Simulation summary

| crystal | symmetry | theory | average of the 2 shortest interatomic distances from the Ta site [Å] |
|---|---|---|---|
| monoclinic TaTi<sub>5</sub>C<sub>2</sub> | No. 6 | PBEsol | 2.152 |